Task: estimate the DFT-HSE06 result for C₅H₁₂Cl₂N₂Pd (#19) (pressurized to 4.5 GPa).
Answer: electron effective mass m* 4.75 mₑ

Task: estimate the GLLB-SC result for ordered K₀.₅Li₀.₅NbS₃ (#146) ((10-10) plane strained biaxially by +3%) (remark: doubtful).
Answer: electron effective mass m* 1.34 mₑ